crystal	space group	system	theory	remark	result
WTa₃C₃	R3m, No. 160	-	r²SCAN	-	formation energy per atom -0.5 eV atom⁻¹
ZnCd₅S₄Se₂	P1, No. 1	-	r²SCAN	-	a 4.141 angstrom; lattice parameter b 6.801 angstrom; unit-cell edge length c 11.02 angstrom
Rb2CuAuCl6	I4/mmm	(100) surface, 10.5 Å film	PET-OMat-S (machine-learned potential)	-	surface energy γ 0.1 J/m2
AgY₂Mg	P4/mmm, No. 123	-	r2SCAN+SOC	-	DOS within ~0.2 eV of EF 0.909 states/eV per atom; mean magnitude of the group velocity on the Fermi surface 3.344 10⁵ m/s
Sc2MnTeO8	Cmmm	-	TASK	-	max. atomic spin moment ms 3.147 Bohr magnetons
Li₂KAs(010) surface	Pmmn, No. 59	9.9 Å slab	HSE06	-	VBM depth below vacuum 3.3 eV
Mg12Zn2In3Ga	P-6	-	r²SCAN	-	calculated density 3.687 g/cc; average nearest-neighbor distance ⟨dNN⟩ 2.872 angstrom; a 8.033 angstrom; unit-cell edge length c 6.742 angstrom; average distance d_avg from Ga to the 11 nearest atoms 3.025 angstrom; average distance d_avg from In to the 11 nearest atoms 3.109 angstrom
Sn₃Si₃CGe₅	Cm, No. 8	P replacing Ge (site 1 of 5), 1-in-15 replacement	PET-OMat-S (machine-learned potential)	-	ΔE_sub -0.4 eV
Rh₄Ir₅(001) surface	Immm, No. 71	17.1 Å slab	MACE-MPA-0 (machine-learned potential)	-	surface energy γ 2.8 J/m2
PtTa2Se6	C2/m	-	HSE06	doubtful: it includes the strain energy of another functional's geometry	formation energy per atom -0.8 eV atom⁻¹
NiPdFe₂	I4/mmm, No. 139	-	HSE06	-	DOS within ~0.2 eV of EF 0.369 states/eV per atom; spin polarization around the Fermi energy -45.91 %; max. atomic spin moment ms 3.285 Bohr magnetons
Eu₂PBr(11-20) surface	R-3m, No. 166	6.3 Å slab	r²SCAN	doubtful: it includes the strain energy of another functional's geometry	surface energy γ 0.9 J/m2